Formula  Space group  Case  Method  Remark  Result
Ba4Bi3  I-43d  r2SCAN structure  PBEsol + Boltzmann transport with a constant relaxation time  the same calculation in r2SCAN missed its lab check on Hall coefficients for a constant mean free path; without dispersion, so weakly bound layers or chains may lie too far apart  ordinary Hall coefficient for ω_cτ ≪ 1 at 295 K (R_H < 0 for electrons) 54.4 ×10⁻¹⁰ m³/C
LuAgPb  P-62m  r2SCAN structure  LAK + Boltzmann transport with a constant mean free path  the same calculation in r2SCAN missed its lab check; so anisotropic that a polycrystal's value can lie far from the mean  ordinary Hall coefficient for B ∥ a and ω_cτ ≪ 1 at 295 K (R_H < 0 for electrons) -34.3 ×10⁻¹⁰ m³/C; initial slope dρ_H/dB of the ordinary Hall resistivity at 295 K for B ∥ c (negative if electron-like) 84.9 ×10⁻¹⁰ m³/C; directionally averaged low-field Hall coefficient R_0 at T = 295 K 5.41 ×10⁻¹⁰ m³/C
SrNi2Al9  P6/mmm  r2SCAN structure  PBEsol + Boltzmann transport with a constant relaxation time  the same calculation in r2SCAN missed its lab check on Hall coefficients for a constant mean free path; the mean Hall coefficient's sign depends on the scattering that is assumed  ordinary Hall coefficient for B ∥ a and ω_cτ ≪ 1 at 295 K (R_H < 0 for electrons) 4.64 ×10⁻¹⁰ m³/C; initial slope dρ_H/dB of the ordinary Hall resistivity at 295 K for B ∥ c (negative if electron-like) 0.925 ×10⁻¹⁰ m³/C; directionally averaged low-field Hall coefficient R_0 at T = 295 K 3.40 ×10⁻¹⁰ m³/C
PtIn  C2/m  r2SCAN structure, axes b < c < a  LAK + Boltzmann transport with a constant relaxation time  the same calculation in r2SCAN missed its lab check on Hall coefficients for a constant mean free path; so anisotropic that a polycrystal's value can lie far from the mean  directionally averaged low-field Hall coefficient R_0 at T = 295 K 1.64 ×10⁻¹⁰ m³/C
B2 LuCd  -  r2SCAN structure  r²SCAN + spin-orbit coupling + Boltzmann transport with a constant relaxation time  the same calculation in r2SCAN missed its lab check on Hall coefficients for a constant mean free path; the mean Hall coefficient's sign depends on the scattering that is assumed  ordinary Hall coefficient for ω_cτ ≪ 1 at 295 K (R_H < 0 for electrons) 0.934 ×10⁻¹⁰ m³/C
Cs  Fm-3m  r2SCAN structure  LAK + Boltzmann transport with a constant mean free path  the same calculation in r2SCAN missed its lab check  ordinary Hall coefficient for ω_cτ ≪ 1 at 295 K (R_H < 0 for electrons) -7.57 ×10⁻¹⁰ m³/C
PdSn4  Ccce  r2SCAN structure, axes c < a < b  HSE06 + Boltzmann transport with a constant mean free path  the same calculation in r2SCAN missed its lab check; the mean Hall coefficient's sign depends on the scattering that is assumed  ordinary Hall coefficient for B ∥ a and ω_cτ ≪ 1 at 295 K (R_H < 0 for electrons) -2.46 ×10⁻¹⁰ m³/C; weak-field ordinary Hall coefficient at 295 K with the magnetic field along the b axis 2.23 ×10⁻¹⁰ m³/C; initial slope dρ_H/dB of the ordinary Hall resistivity at 295 K for B ∥ c (negative if electron-like) -1.66 ×10⁻¹⁰ m³/C; directionally averaged low-field Hall coefficient R_0 at T = 295 K -0.631 ×10⁻¹⁰ m³/C
LaIr5  P6/mmm  r2SCAN structure  HSE06 + Boltzmann transport with a constant relaxation time  the same calculation in r2SCAN missed its lab check on Hall coefficients for a constant mean free path  ordinary Hall coefficient for B ∥ a and ω_cτ ≪ 1 at 295 K (R_H < 0 for electrons) 1.55 ×10⁻¹⁰ m³/C; initial slope dρ_H/dB of the ordinary Hall resistivity at 295 K for B ∥ c (negative if electron-like) 2.76 ×10⁻¹⁰ m³/C; directionally averaged low-field Hall coefficient R_0 at T = 295 K 1.95 ×10⁻¹⁰ m³/C
LuTe3  Cmcm  r2SCAN structure, axes a < c < b  HSE06 + Boltzmann transport with a constant mean free path  the same calculation in r2SCAN missed its lab check; without dispersion, so weakly bound layers or chains may lie too far apart; so anisotropic that a polycrystal's value can lie far from the mean; numerically unsure, as it hardly conducts in one direction  ordinary Hall coefficient for B ∥ a and ω_cτ ≪ 1 at 295 K (R_H < 0 for electrons) -2.05 ×10⁻¹⁰ m³/C; weak-field ordinary Hall coefficient at 295 K with the magnetic field along the b axis 0.018 ×10⁻¹⁰ m³/C; initial slope dρ_H/dB of the ordinary Hall resistivity at 295 K for B ∥ c (negative if electron-like) -7.73 ×10⁻¹⁰ m³/C; directionally averaged low-field Hall coefficient R_0 at T = 295 K -3.25 ×10⁻¹⁰ m³/C
SnMo6Se8 Chevrel phase  -  r2SCAN structure  r²SCAN + Boltzmann transport with a constant relaxation time  this method missed its lab check on Hall coefficients for a constant mean free path; the mean Hall coefficient's sign depends on the scattering that is assumed  ordinary Hall coefficient for B ∥ a and ω_cτ ≪ 1 at 295 K (R_H < 0 for electrons) 0.725 ×10⁻¹⁰ m³/C; initial slope dρ_H/dB of the ordinary Hall resistivity at 295 K for B ∥ c (negative if electron-like) -13.7 ×10⁻¹⁰ m³/C; directionally averaged low-field Hall coefficient R_0 at T = 295 K -4.08 ×10⁻¹⁰ m³/C
half-Heusler MgNiBi  F-43m  r2SCAN structure  PBEsol + Boltzmann transport with a constant relaxation time  the same calculation in r2SCAN missed its lab check on Hall coefficients for a constant mean free path  ordinary Hall coefficient for ω_cτ ≪ 1 at 295 K (R_H < 0 for electrons) 1.80 ×10⁻¹⁰ m³/C
L21 AgAuZn2  -  r2SCAN structure  PBEsol + Boltzmann transport with a constant relaxation time  the same calculation in r2SCAN missed its lab check on Hall coefficients for a constant mean free path  ordinary Hall coefficient for ω_cτ ≪ 1 at 295 K (R_H < 0 for electrons) 0.452 ×10⁻¹⁰ m³/C
Pt5CdAs  P4/mmm  r2SCAN structure  PBEsol + Boltzmann transport with a constant relaxation time  the same calculation in r2SCAN missed its lab check on Hall coefficients for a constant mean free path  ordinary Hall coefficient for B ∥ a and ω_cτ ≪ 1 at 295 K (R_H < 0 for electrons) 3.00 ×10⁻¹⁰ m³/C; initial slope dρ_H/dB of the ordinary Hall resistivity at 295 K for B ∥ c (negative if electron-like) 1.22 ×10⁻¹⁰ m³/C; directionally averaged low-field Hall coefficient R_0 at T = 295 K 2.41 ×10⁻¹⁰ m³/C
Hf4NiP  P4/mcc  r2SCAN structure  r²SCAN + Boltzmann transport with a constant relaxation time  this method missed its lab check on Hall coefficients for a constant mean free path; a component's sign depends on the scattering that is assumed  ordinary Hall coefficient for B ∥ a and ω_cτ ≪ 1 at 295 K (R_H < 0 for electrons) 0.900 ×10⁻¹⁰ m³/C; initial slope dρ_H/dB of the ordinary Hall resistivity at 295 K for B ∥ c (negative if electron-like) -3.97 ×10⁻¹⁰ m³/C; directionally averaged low-field Hall coefficient R_0 at T = 295 K -0.725 ×10⁻¹⁰ m³/C
C15 CsBi2  -  r2SCAN structure  HSE06 + Boltzmann transport with a constant relaxation time  the same calculation in r2SCAN missed its lab check on Hall coefficients for a constant mean free path; without dispersion, so weakly bound layers or chains may lie too far apart  ordinary Hall coefficient for ω_cτ ≪ 1 at 295 K (R_H < 0 for electrons) -0.559 ×10⁻¹⁰ m³/C
Li3Al2  R-3m  r2SCAN structure  HSE06 + Boltzmann transport with a constant relaxation time  the same calculation in r2SCAN missed its lab check on Hall coefficients for a constant mean free path  ordinary Hall coefficient for B ∥ a and ω_cτ ≪ 1 at 295 K (R_H < 0 for electrons) 1.75 ×10⁻¹⁰ m³/C; initial slope dρ_H/dB of the ordinary Hall resistivity at 295 K for B ∥ c (negative if electron-like) 4.38 ×10⁻¹⁰ m³/C; directionally averaged low-field Hall coefficient R_0 at T = 295 K 2.62 ×10⁻¹⁰ m³/C
Y3Pd2Si3  Cmcm  r2SCAN structure, axes a < b < c  r²SCAN + spin-orbit coupling + Boltzmann transport with a constant mean free path  the same calculation in r2SCAN missed its lab check; so anisotropic that a polycrystal's value can lie far from the mean  ordinary Hall coefficient for B ∥ a and ω_cτ ≪ 1 at 295 K (R_H < 0 for electrons) -3.99 ×10⁻¹⁰ m³/C; weak-field ordinary Hall coefficient at 295 K with the magnetic field along the b axis 7.13 ×10⁻¹⁰ m³/C; initial slope dρ_H/dB of the ordinary Hall resistivity at 295 K for B ∥ c (negative if electron-like) 8.49 ×10⁻¹⁰ m³/C; directionally averaged low-field Hall coefficient R_0 at T = 295 K 3.88 ×10⁻¹⁰ m³/C
AgCdSb  F-43m  r2SCAN structure  HSE06 + Boltzmann transport with a constant mean free path  the same calculation in r2SCAN missed its lab check; without dispersion, so weakly bound layers or chains may lie too far apart; the mean Hall coefficient's sign depends on the scattering that is assumed  ordinary Hall coefficient for ω_cτ ≪ 1 at 295 K (R_H < 0 for electrons) 0.855 ×10⁻¹⁰ m³/C
LiPd2Sn  Fm-3m  r2SCAN structure  r²SCAN + spin-orbit coupling + Boltzmann transport with a constant mean free path  the same calculation in r2SCAN missed its lab check; the lattice has imaginary phonons at 295 K in one or more functionals  ordinary Hall coefficient for ω_cτ ≪ 1 at 295 K (R_H < 0 for electrons) 0.055 ×10⁻¹⁰ m³/C
Cu3Au-type PtCu3  -  r2SCAN structure  r²SCAN + Boltzmann transport with a constant mean free path  this method missed its lab check; the mean Hall coefficient's sign depends on the scattering that is assumed  ordinary Hall coefficient for ω_cτ ≪ 1 at 295 K (R_H < 0 for electrons) 0.590 ×10⁻¹⁰ m³/C
SrAuCd  Pnma  r2SCAN structure, axes b < a < c  LAK + Boltzmann transport with a constant relaxation time  the same calculation in r2SCAN missed its lab check on Hall coefficients for a constant mean free path  ordinary Hall coefficient for B ∥ a and ω_cτ ≪ 1 at 295 K (R_H < 0 for electrons) 4.41 ×10⁻¹⁰ m³/C; weak-field ordinary Hall coefficient at 295 K with the magnetic field along the b axis -4.48 ×10⁻¹⁰ m³/C; initial slope dρ_H/dB of the ordinary Hall resistivity at 295 K for B ∥ c (negative if electron-like) 0.717 ×10⁻¹⁰ m³/C; directionally averaged low-field Hall coefficient R_0 at T = 295 K 0.216 ×10⁻¹⁰ m³/C
CaNiGe2  Cmcm  r2SCAN structure, axes c < a < b  r²SCAN + Boltzmann transport with a constant mean free path  this method missed its lab check; a component's sign depends on the scattering that is assumed  ordinary Hall coefficient for B ∥ a and ω_cτ ≪ 1 at 295 K (R_H < 0 for electrons) 2.59 ×10⁻¹⁰ m³/C; weak-field ordinary Hall coefficient at 295 K with the magnetic field along the b axis -0.779 ×10⁻¹⁰ m³/C; initial slope dρ_H/dB of the ordinary Hall resistivity at 295 K for B ∥ c (negative if electron-like) 1.99 ×10⁻¹⁰ m³/C; directionally averaged low-field Hall coefficient R_0 at T = 295 K 1.27 ×10⁻¹⁰ m³/C
Ca3Au4  R-3  r2SCAN structure  LAK + Boltzmann transport with a constant mean free path  the same calculation in r2SCAN missed its lab check  ordinary Hall coefficient for B ∥ a and ω_cτ ≪ 1 at 295 K (R_H < 0 for electrons) -2.61 ×10⁻¹⁰ m³/C; initial slope dρ_H/dB of the ordinary Hall resistivity at 295 K for B ∥ c (negative if electron-like) -4.62 ×10⁻¹⁰ m³/C; directionally averaged low-field Hall coefficient R_0 at T = 295 K -3.28 ×10⁻¹⁰ m³/C
rock-salt LuBi  Fm-3m  r2SCAN structure  LAK + Boltzmann transport with a constant mean free path  the same calculation in r2SCAN missed its lab check; without dispersion, so weakly bound layers or chains may lie too far apart; the mean Hall coefficient's sign depends on the scattering that is assumed  ordinary Hall coefficient for ω_cτ ≪ 1 at 295 K (R_H < 0 for electrons) -8.71 ×10⁻¹⁰ m³/C
hexagonal WC  P-6m2  -  RPBE + Boltzmann transport with electron-phonon scattering  the same calculation in r2SCAN missed its lab check on Hall coefficients for a constant mean free path  ordinary Hall coefficient for B ∥ a and ω_cτ ≪ 1 at 295 K (R_H < 0 for electrons) 12.6 ×10⁻¹⁰ m³/C; initial slope dρ_H/dB of the ordinary Hall resistivity at 295 K for B ∥ c (negative if electron-like) 19.2 ×10⁻¹⁰ m³/C; directionally averaged low-field Hall coefficient R_0 at T = 295 K 14.8 ×10⁻¹⁰ m³/C; μ_Hall (295 K, e-ph scattering only, from direction-averaged quantities) 110 cm²/Vs
HfNiGa  P-62m  r2SCAN structure  LAK + Boltzmann transport with a constant relaxation time  the same calculation in r2SCAN missed its lab check on Hall coefficients for a constant mean free path; may not be converged; so anisotropic that a polycrystal's value can lie far from the mean; numerically unsure, as it hardly conducts in one direction  ordinary Hall coefficient for B ∥ a and ω_cτ ≪ 1 at 295 K (R_H < 0 for electrons) 1.76 ×10⁻¹⁰ m³/C; initial slope dρ_H/dB of the ordinary Hall resistivity at 295 K for B ∥ c (negative if electron-like) 3.57 ×10⁻¹⁰ m³/C; directionally averaged low-field Hall coefficient R_0 at T = 295 K 2.36 ×10⁻¹⁰ m³/C
Zr2CuSi4  Cmcm  r2SCAN structure, axes c < a < b  PBEsol + Boltzmann transport with a constant mean free path  the same calculation in r2SCAN missed its lab check; a component's sign depends on the scattering that is assumed; so anisotropic that a polycrystal's value can lie far from the mean  ordinary Hall coefficient for B ∥ a and ω_cτ ≪ 1 at 295 K (R_H < 0 for electrons) 8.80 ×10⁻¹⁰ m³/C; weak-field ordinary Hall coefficient at 295 K with the magnetic field along the b axis 1.11 ×10⁻¹⁰ m³/C; initial slope dρ_H/dB of the ordinary Hall resistivity at 295 K for B ∥ c (negative if electron-like) 10.3 ×10⁻¹⁰ m³/C; directionally averaged low-field Hall coefficient R_0 at T = 295 K 6.73 ×10⁻¹⁰ m³/C
HfPdGe  P21/m  r2SCAN structure, axes b < a < c  PBEsol + Boltzmann transport with a constant relaxation time  the same calculation in r2SCAN missed its lab check on Hall coefficients for a constant mean free path; so anisotropic that a polycrystal's value can lie far from the mean  directionally averaged low-field Hall coefficient R_0 at T = 295 K 9.65 ×10⁻¹⁰ m³/C
LaAu  Cmcm  r2SCAN structure, axes a < c < b  r²SCAN + Boltzmann transport with a constant mean free path  this method missed its lab check; the mean Hall coefficient's sign depends on the scattering that is assumed; the bands' parts of the mean Hall coefficient nearly cancel, so unequal scattering could change even its sign  ordinary Hall coefficient for B ∥ a and ω_cτ ≪ 1 at 295 K (R_H < 0 for electrons) 1.08 ×10⁻¹⁰ m³/C; weak-field ordinary Hall coefficient at 295 K with the magnetic field along the b axis -0.360 ×10⁻¹⁰ m³/C; initial slope dρ_H/dB of the ordinary Hall resistivity at 295 K for B ∥ c (negative if electron-like) 2.06 ×10⁻¹⁰ m³/C; directionally averaged low-field Hall coefficient R_0 at T = 295 K 0.927 ×10⁻¹⁰ m³/C
NbRh  Pmma  r2SCAN structure, axes b < c < a  r²SCAN + Boltzmann transport with a constant relaxation time  this method missed its lab check on Hall coefficients for a constant mean free path  ordinary Hall coefficient for B ∥ a and ω_cτ ≪ 1 at 295 K (R_H < 0 for electrons) 0.941 ×10⁻¹⁰ m³/C; weak-field ordinary Hall coefficient at 295 K with the magnetic field along the b axis 2.02 ×10⁻¹⁰ m³/C; initial slope dρ_H/dB of the ordinary Hall resistivity at 295 K for B ∥ c (negative if electron-like) 1.43 ×10⁻¹⁰ m³/C; directionally averaged low-field Hall coefficient R_0 at T = 295 K 1.46 ×10⁻¹⁰ m³/C
KZrS2  R-3m  r2SCAN structure  r²SCAN + Boltzmann transport with a constant mean free path  this method missed its lab check; the lattice has imaginary phonons at 295 K in one or more functionals; so anisotropic that a polycrystal's value can lie far from the mean  ordinary Hall coefficient for B ∥ a and ω_cτ ≪ 1 at 295 K (R_H < 0 for electrons) -3.13 ×10⁻¹⁰ m³/C; initial slope dρ_H/dB of the ordinary Hall resistivity at 295 K for B ∥ c (negative if electron-like) -4.31 ×10⁻¹⁰ m³/C; directionally averaged low-field Hall coefficient R_0 at T = 295 K -3.53 ×10⁻¹⁰ m³/C
B2 HfRu  Pm-3m  r2SCAN structure  LAK + Boltzmann transport with a constant mean free path  the same calculation in r2SCAN missed its lab check  ordinary Hall coefficient for ω_cτ ≪ 1 at 295 K (R_H < 0 for electrons) 4.82 ×10⁻¹⁰ m³/C